Computed values

the Bethe-Salpeter equation (on r2SCAN's bands) run on KCs2AsCl6 (Fm-3m, No. 225) finished: lowest singlet exciton binding energy from the Bethe–Salpeter equation = 1.002 eV, first bright exciton energy above S_1 = 0.000 meV, total oscillator strength per unit volume of the lowest-energy bright exciton = 2.24 per nm³, oscillator strength f of the lowest-energy bright exciton, maximized over light polarization = 2.2 per nm³, energy of the lowest singlet exciton relative to the lowest triplet = 1104.9 meV
the Bethe-Salpeter equation (on r2SCAN's bands) run on selenium(IV) oxide (P2_12_12_1, No. 19) finished: lowest singlet exciton binding energy from the Bethe–Salpeter equation = 1.106 eV, first bright exciton energy above S_1 = 112 meV, total oscillator strength per unit volume of the lowest-energy bright exciton = 2.48 per nm³, energy of the lowest singlet exciton relative to the lowest triplet = 471.9 meV
the Bethe-Salpeter equation (on r2SCAN's bands) run on TaLi3S4 (I-42m, No. 121) finished: lowest singlet exciton binding energy from the Bethe–Salpeter equation = 1.284 eV, first bright exciton energy above S_1 = 258 meV, energy of the first non-dark singlet exciton relative to the lowest singlet = 258 meV, total oscillator strength per unit volume of the lowest-energy bright exciton = 1.17 per nm³, oscillator strength f of the lowest-energy bright exciton, maximized over light polarization = 1.8 per nm³, energy of the lowest singlet exciton relative to the lowest triplet = 283.5 meV
the Bethe-Salpeter equation (on r2SCAN's bands) run on ordered K0.75Na0.25H (R-3m, No. 166) finished: lowest singlet exciton binding energy from the Bethe–Salpeter equation = 1.048 eV, first bright exciton energy above S_1 = 13 meV, total oscillator strength per unit volume of the lowest-energy bright exciton = 7.58 per nm³, oscillator strength f of the lowest-energy bright exciton, maximized over light polarization = 11.4 per nm³, energy of the lowest singlet exciton relative to the lowest triplet = 374.1 meV
the Bethe-Salpeter equation (on r2SCAN's bands) run on RbAs2F7 (C2, No. 5), gap: G0W0 finished: lowest singlet exciton binding energy from the Bethe–Salpeter equation = 2.113 eV, first bright exciton energy above S_1 = 0.000 meV, energy of the first non-dark singlet exciton relative to the lowest singlet = 0.000 meV, total oscillator strength per unit volume of the lowest-energy bright exciton = 1.80 per nm³, oscillator strength f of the lowest-energy bright exciton, maximized over light polarization = 5.4 per nm³, energy of the lowest singlet exciton relative to the lowest triplet = 1549.4 meV
the Bethe-Salpeter equation (on r2SCAN's bands) run on SCl4 (P2/c) finished: lowest singlet exciton binding energy from the Bethe–Salpeter equation = 0.980 eV, first bright exciton energy above S_1 = 0.000 meV, energy of the lowest singlet exciton relative to the lowest triplet = 934.7 meV
the Bethe-Salpeter equation (on r2SCAN's bands) run on Na2AsS2Cl (Pc, No. 7) finished: lowest singlet exciton binding energy from the Bethe–Salpeter equation = 0.459 eV, first bright exciton energy above S_1 = 0.000 meV, total oscillator strength per unit volume of the lowest-energy bright exciton = 0.32 per nm³, oscillator strength f of the lowest-energy bright exciton, maximized over light polarization = 1.0 per nm³, energy of the lowest singlet exciton relative to the lowest triplet = 198.7 meV
the Bethe-Salpeter equation (on r2SCAN's bands) run on CeLi2Br6 (C2/m, No. 12) finished: lowest singlet exciton binding energy from the Bethe–Salpeter equation = 1.226 eV, first bright exciton energy above S_1 = 577 meV, total oscillator strength per unit volume of the lowest-energy bright exciton = 0.11 per nm³, oscillator strength f of the lowest-energy bright exciton, maximized over light polarization = 0.3 per nm³, energy of the lowest singlet exciton relative to the lowest triplet = 1.5 meV
the Bethe-Salpeter equation (on r2SCAN's bands) run on matlockite-type BaIF (P4/nmm) finished: lowest singlet exciton binding energy from the Bethe–Salpeter equation = 0.456 eV, energy of the lowest singlet exciton relative to the lowest triplet = 90.4 meV
the Bethe-Salpeter equation (on r2SCAN's bands) run on KP2N3F2 (P31m, No. 157), gap: G0W0 finished: lowest singlet exciton binding energy from the Bethe–Salpeter equation = 1.657 eV, first bright exciton energy above S_1 = 320 meV, energy of the first non-dark singlet exciton relative to the lowest singlet = 320 meV, total oscillator strength per unit volume of the lowest-energy bright exciton = 8.74 per nm³, oscillator strength f of the lowest-energy bright exciton, maximized over light polarization = 13.1 per nm³, energy of the lowest singlet exciton relative to the lowest triplet = 152.1 meV
the Bethe-Salpeter equation (on r2SCAN's bands) run on lead chlorobromide (Pnma, No. 62) finished: lowest singlet exciton binding energy from the Bethe–Salpeter equation = 0.427 eV, first bright exciton energy above S_1 = 0.000 meV, total oscillator strength per unit volume of the lowest-energy bright exciton = 1.80 per nm³, energy of the lowest singlet exciton relative to the lowest triplet = 130.5 meV
the Bethe-Salpeter equation (on r2SCAN's bands) run on SiO2H2F2 (P2_1/c, No. 14), gap: G0W0 finished: lowest singlet exciton binding energy from the Bethe–Salpeter equation = 1.167 eV, first bright exciton energy above S_1 = 0.000 meV, energy of the first non-dark singlet exciton relative to the lowest singlet = 0.000 meV, total oscillator strength per unit volume of the lowest-energy bright exciton = 0.23 per nm³, oscillator strength f of the lowest-energy bright exciton, maximized over light polarization = 0.7 per nm³, energy of the lowest singlet exciton relative to the lowest triplet = 307.7 meV
the Bethe-Salpeter equation (on r2SCAN's bands) run on ScYCCl2 (R3m, No. 160) finished: lowest singlet exciton binding energy from the Bethe–Salpeter equation = 0.316 eV, first bright exciton energy above S_1 = 11 meV, energy of the first non-dark singlet exciton relative to the lowest singlet = 11 meV, total oscillator strength per unit volume of the lowest-energy bright exciton = 2.67 per nm³, oscillator strength f of the lowest-energy bright exciton, maximized over light polarization = 4.0 per nm³, energy of the lowest singlet exciton relative to the lowest triplet = 36.5 meV
the Bethe-Salpeter equation (on r2SCAN's bands) run on AgLaO2 (R-3m, No. 166), gap: HSE06 finished: lowest singlet exciton binding energy from the Bethe–Salpeter equation = 0.561 eV, first bright exciton energy above S_1 = 0.000 meV, energy of the first non-dark singlet exciton relative to the lowest singlet = 0.000 meV, total oscillator strength per unit volume of the lowest-energy bright exciton = 7.81 per nm³, oscillator strength f of the lowest-energy bright exciton, maximized over light polarization = 11.7 per nm³
the Bethe-Salpeter equation (on r2SCAN's bands) run on stannous bromide (Pnma, No. 62) finished: lowest singlet exciton binding energy from the Bethe–Salpeter equation = 0.289 eV, energy of the lowest singlet exciton relative to the lowest triplet = 143.3 meV
the Bethe-Salpeter equation (on r2SCAN's bands) run on Rb2GeS3 (C2/m, No. 12) finished: lowest singlet exciton binding energy from the Bethe–Salpeter equation = 1.228 eV, first bright exciton energy above S_1 = 675 meV, total oscillator strength per unit volume of the lowest-energy bright exciton = 0.32 per nm³, oscillator strength f of the lowest-energy bright exciton, maximized over light polarization = 1.0 per nm³, energy of the lowest singlet exciton relative to the lowest triplet = 213.8 meV
the Bethe-Salpeter equation (on r2SCAN's bands) run on Cs2TiGe3O9 (P-6c2), gap: G0W0 finished: lowest singlet exciton binding energy from the Bethe–Salpeter equation = 1.375 eV, first bright exciton energy above S_1 = 0.000 meV, energy of the first non-dark singlet exciton relative to the lowest singlet = 0.000 meV, total oscillator strength per unit volume of the lowest-energy bright exciton = 0.14 per nm³, oscillator strength f of the lowest-energy bright exciton, maximized over light polarization = 0.4 per nm³, energy of the lowest singlet exciton relative to the lowest triplet = 167.5 meV
the Bethe-Salpeter equation (on r2SCAN's bands) run on lithium azide (C2/m, No. 12), gap: G0W0 finished: lowest singlet exciton binding energy from the Bethe–Salpeter equation = 3.110 eV, first bright exciton energy above S_1 = 2208 meV, energy of the first non-dark singlet exciton relative to the lowest singlet = 450 meV, total oscillator strength per unit volume of the lowest-energy bright exciton = 0.54 per nm³, oscillator strength f of the lowest-energy bright exciton, maximized over light polarization = 1.6 per nm³, energy of the lowest singlet exciton relative to the lowest triplet = 994.0 meV
the Bethe-Salpeter equation (on r2SCAN's bands) run on NaK2PO4 (I-4, No. 82), gap: G0W0 finished: lowest singlet exciton binding energy from the Bethe–Salpeter equation = 1.204 eV, first bright exciton energy above S_1 = 813 meV, energy of the lowest singlet exciton relative to the lowest triplet = 170.4 meV
the Bethe-Salpeter equation (on r2SCAN's bands) run on InScRb2O4 (P2/m, No. 10), gap: HSE06 finished: lowest singlet exciton binding energy from the Bethe–Salpeter equation = 0.367 eV, first bright exciton energy above S_1 = 0.000 meV, energy of the first non-dark singlet exciton relative to the lowest singlet = 0.000 meV
the Bethe-Salpeter equation (on r2SCAN's bands) run on Li2SiN2 (I-42d, No. 122) finished: lowest singlet exciton binding energy from the Bethe–Salpeter equation = 0.442 eV, first bright exciton energy above S_1 = 0.000 meV, total oscillator strength per unit volume of the lowest-energy bright exciton = 3.58 per nm³, energy of the lowest singlet exciton relative to the lowest triplet = 41.4 meV
the Bethe-Salpeter equation (on r2SCAN's bands) run on TiNaRbO3 (C2/c, No. 15), gap: G0W0 finished: lowest singlet exciton binding energy from the Bethe–Salpeter equation = 1.803 eV, first bright exciton energy above S_1 = 0.000 meV, energy of the first non-dark singlet exciton relative to the lowest singlet = 0.000 meV, total oscillator strength per unit volume of the lowest-energy bright exciton = 0.17 per nm³, oscillator strength f of the lowest-energy bright exciton, maximized over light polarization = 0.5 per nm³, energy of the lowest singlet exciton relative to the lowest triplet = 51.5 meV
the Bethe-Salpeter equation (on r2SCAN's bands) run on PdK2H4 (I4/mmm, No. 139) finished: lowest singlet exciton binding energy from the Bethe–Salpeter equation = 1.647 eV, first bright exciton energy above S_1 = 467 meV, energy of the first non-dark singlet exciton relative to the lowest singlet = 467 meV, total oscillator strength per unit volume of the lowest-energy bright exciton = 1.86 per nm³, oscillator strength f of the lowest-energy bright exciton, maximized over light polarization = 5.6 per nm³, energy of the lowest singlet exciton relative to the lowest triplet = 427.6 meV
the Bethe-Salpeter equation (on r2SCAN's bands) run on ScCa2NaO4 (Cm, No. 8), gap: G0W0 finished: lowest singlet exciton binding energy from the Bethe–Salpeter equation = 0.819 eV, first bright exciton energy above S_1 = 399 meV, energy of the lowest singlet exciton relative to the lowest triplet = 23.9 meV